Simulation summary

When layered hexagonal (held flat) AlN with Zn on 16.7% of the cation sites and Hf on 16.7% of the cation sites (clamped to the wurtzite phase's (0001) plane at -1% biaxial strain, one quasi-random Al32Zn8Hf8N48 cell) is calculated with HSE06 on r2SCAN+rVV10 geometries (remark: not checked against measurements), the ΔE<sub>v</sub> (E<sub>v</sub> minus that of the wurtzite film, anion-referenced) is 0.51 eV and the conduction band minimum relative to that of the wurtzite film, aligned at the anions is -0.30 eV.

When layered hexagonal GaN alloyed with Mg and Zr (8.33% and 8.33% of the cation sublattice, respectively), flat layers imposed (on a wurtzite-phase (0001) template at +2% epitaxial strain, single quasirandom Ga<sub>40</sub>Mg<sub>4</sub>Zr<sub>4</sub>N<sub>48</sub> supercell) is calculated with HSE06 on r2SCAN+rVV10 geometries (remark: not checked against measurements), the ΔE<sub>v</sub> (E<sub>v</sub> minus that of the wurtzite film, anion-referenced) is 0.50 eV and the conduction band minimum relative to that of the wurtzite film, aligned at the anions is 0.28 eV.